compound; space group; system; theory; average volume per atom [Å³/atom]
Al₂PSb; Fdd2; atomic ordering with I-42d symmetry; r²SCAN; 24.6